Task: estimate the r2SCAN+rVV10 result for a CuInP2S6-type monolayer of CuAlP2S6 (1×2 supercell search minimum, cell fixed to the polar form, space group P21) (remark: not checked against measurements; only roughly relaxed, and may have returned to the polar or another known form).
Answer: energy relative to the polar phase -84 meV per 10-atom cell, magnitude of the vacuum-level offset between its two sides 0.00 V and thickness d (outermost atomic plane to outermost atomic plane) 3.40 Å

Q: What does DFT-PBEsol give for a CuInP2S6-type monolayer of CuBiP2S6 (in a form that is antipolar, with alternate rows of cells reversed, on the polar form's lattice) (remark: not checked against measurements)?
A: The energy relative to the polar phase is 6.8 meV per 10-atom cell.